Simulation summary

Lu3Pt4 (space group R-3, no. 148) / DFT-r2SCAN / twice the first moment of the Eliashberg function α²F(ω): 27 meV² / r2SCAN logarithmically averaged phonon energy ħω_log: 7.0 meV
ThRhSn (space group P-62m, no. 189) / DFT-r2SCAN / twice the first moment of the Eliashberg function α²F(ω): 24.1 meV² / r2SCAN logarithmically averaged phonon energy ħω_log: 9.6 meV
LaHf2Ir2 (space group I4/mmm) / Eliashberg theory (on r²SCAN's linear response, with PBEsol's spin-orbit correction) / twice the first moment of the Eliashberg function α²F(ω): 80.5 meV² / ω_log (r2SCAN, with any SOC correction): 9.4 meV
Ni2In3 (space group P-3m1, no. 164) / DFT-r2SCAN / twice the first moment of the Eliashberg function α²F(ω): 44.4 meV² / ω_log (r2SCAN, with any SOC correction): 14.6 meV
CrB-type SrSi / DFT-r2SCAN / twice the first moment of the Eliashberg function α²F(ω): 103 meV² / ω_log (r2SCAN, with any SOC correction): 19.5 meV
MoZn7 (space group Fm-3m, no. 225) / DFT-r2SCAN / twice the first moment of the Eliashberg function α²F(ω): 91.3 meV² / ω_log (r2SCAN, with any SOC correction): 14.9 meV
Mg2RhAg (space group P4/mmm) / DFT-r2SCAN / twice the first moment of the Eliashberg function α²F(ω): 70 meV² / ω_log (r2SCAN, with any SOC correction): 13.5 meV
D023 ZrAl3 / DFT-r2SCAN / twice the first moment of the Eliashberg function α²F(ω): 161 meV² / ω_log (r2SCAN, with any SOC correction): 26.5 meV